First-principles data

Task: estimate the r2SCAN result for interstitial Ni (Niᵢ) in ferroelectric orthorhombic hafnium(IV) oxide (in the lowest form on its migration path) (remark: not checked against measurements).
Answer: V_rel (q = 0) 7.8 Å³

Task: estimate the r2SCAN result for Sc on Al's site in Al3Sc (Pm-3m).
Answer: defect relaxation volume (108-site supercell) 11.7 Å³ and net atomic charge of antisite Sc from Bader analysis 1.22 e

Task: estimate the HSE06 result for Mn on C's site in C (Fd-3m) (in its lowest form at each charge).
Answer: V_rel (q = 0) 8.7 Å³, lower bound over defect orientations of the formation energy change per unit tensile biaxial strain in the (001) plane, defect charge 0 -471 meV/%, largest (most positive or least negative) strain derivative of the formation energy among defect orientations, (001) biaxial tension, q = 0 -410 meV/%, lowest slope of formation energy vs. tensile strain among defect orientations, uniaxial stress along [110], charge 0 -233 meV/% and strain sensitivity of the defect formation energy under [110] uniaxial tensile stress, signed maximum over orientations (q = 0) -203 meV/%

Task: estimate the HSE06 result for interstitial Rh in beta-Si3N4 (P63/m) (in its lowest form at each charge) (remark: not checked against measurements).
Answer: relaxation volume ΔV_rel of the +1 charge state, Fermi energy at the valence band edge 2.9 Å³ and charge-state +1 relaxation volume, Fermi level pinned to the conduction band edge 5.1 Å³

Q: What does HSE06 give for substitutional Mo (Mo_Si) in diamond cubic elemental silicon (Fd-3m, No. 227) (in its lowest form at each charge)?
A: The V_rel (q = 0) is 6.1 Å³, the dE_f/dε for biaxial strain in the (001) plane, tension positive, q = 0 is -47 meV/% and the strain derivative of the defect formation energy under uniaxial tension along [110], charge state 0 is -22 meV/%.

Task: estimate the PBEsol result for interstitial Ag in InGaZnO4 (P2/m) (with its cations ordered, in the lowest form on its migration path) (remark: a rival form or path lies close; not checked against measurements).
Answer: relaxation volume ΔV_rel of the +1 charge state, Fermi energy at the valence band edge 22.1 Å³ and charge-state +1 relaxation volume, Fermi level pinned to the conduction band edge 25.5 Å³

Q: What does DD-r2SCAN give for a vacancy of Al next to a vacancy of N in wurtzite AlN (P63mc) (in its lowest form at each charge) (remark: not checked against measurements)?
A: The relaxation volume ΔV_rel of the -1 charge state, Fermi energy at the valence band edge is 4.3 Å³, the charge-state -1 relaxation volume, Fermi level pinned to the conduction band edge is -2.7 Å³, the ∂E^f/∂ε_biax, (001) plane, tensile ε > 0, q = -1, E_F = VBM is -235 meV/%, the strain sensitivity of the defect formation energy under [100] uniaxial tensile stress, signed minimum over orientations (q = -1, Fermi level at VBM) is -85 meV/% and the maximum strain derivative of the defect formation energy over orientations, uniaxial tension along [100], charge state -1, Fermi level at the VBM is -81 meV/%.

Task: estimate the r2SCAN result for N on Si's site in zinc-blende SiGe (F-43m) (an ordered alloy, in its lowest form at each charge) (remark: not checked against measurements).
Answer: V_rel (q = 0) -19.9 Å³, dE_f/dε for biaxial strain in the (001) plane, tension positive, q = 0 136 meV/% and strain derivative of the defect formation energy under uniaxial tension along [110], charge state 0 66 meV/%

Q: What does HSE06 give for Ga-site Cu (Cu_Ga) in beta-gallium sesquioxide (C2/m, No. 12) (in its lowest form at each charge) (remark: not checked against measurements)?
A: The relaxation volume ΔV_rel of the -1 charge state, Fermi energy at the valence band edge is 3.1 Å³ and the charge-state -1 relaxation volume, Fermi level pinned to the conduction band edge is -4.3 Å³.

Q: What does r2SCAN give for Si-site Ti (Ti_Si) in 4H-carborundum (P6₃mc, No. 186) (in its lowest form at each charge) (remark: not checked against measurements)?
A: The V_rel (q = 0) is 5.2 Å³, the dE_f/dε for biaxial strain in the (001) plane, tension positive, q = 0 is -167 meV/% and the strain derivative of the defect formation energy under uniaxial tension along [100], charge state 0 is -67 meV/%.

Task: estimate the PBEsol result for an O-site vacancy adjacent to O-site F (V_O–F_O) in theta-aluminum(III) oxide (in the lowest form on its migration path) (remark: the pair may not be bound; a rival form or path lies close; not checked against measurements).
Answer: relaxation volume ΔV_rel of the +3 charge state, Fermi energy at the valence band edge 4.0 Å³ and charge-state +3 relaxation volume, Fermi level pinned to the conduction band edge 25.6 Å³

Q: What does HSE06 give for Mg-site Pd (Pd_Mg) in magnesium monoxide (Fm-3m, No. 225) (in its lowest form at each charge) (remark: not checked against measurements)?
A: The relaxation volume ΔV_rel of the +1 charge state, Fermi energy at the valence band edge is 3.4 Å³ and the charge-state +1 relaxation volume, Fermi level pinned to the conduction band edge is 13.7 Å³.